formula & space group & system & functional & remark & result \\
\hline
monoclinic HfO2 & P21/c & Lu on Hf's site next to Si on Hf's site, charge -1, C1 symmetry, local vibrational mode: the highest of 2, mainly a stretch of O-Si & RPBE at r²SCAN's lattice & its lab check passed, but had no case like this & mode frequency (harmonic) 949 cm^-1 \\
Si(110) surface with all other sites capped by H & - & gain peak (mostly the Si-H stretch of SiH bonded to Ge and two Si) in the infrared difference spectrum (after less before, reacting groups only, field normal to the surface, 20 cm-1 line width) of the step GeH3* → GeH* + H2(g) (at two bonded surface atoms (Ge-GeH3 and Ge-H)), cell area 1.3 nm² & r²SCAN+rVV10 & the product may have lower forms & harmonic normal-mode frequency 2172 cm^-1 \\